Simulation summary

PBEsol+SOC predicts that La2Co2NiPtAs4 (space group C222) (remark: doubtful: the cell and its end members may not have kept one structure) has a formation energy referenced to the I-4m2 phases of LaCoNiAs2 and LaCoPtAs2 of -6.394 meV per atom.